Calculated properties

Q: What does LAK on r2SCAN geometries give for an O atom (bonded to 2 In, 1 Ga and 1 Zn at 1.85 to 2.38 Å) in amorphous InGaZnO4 (cooled at 3 K/ps) (defect-free, quenched sample 8) (remark: such values missed their lab check; a learned potential made the glass)?
A: The C_Q(¹⁷O) is -1.65 MHz.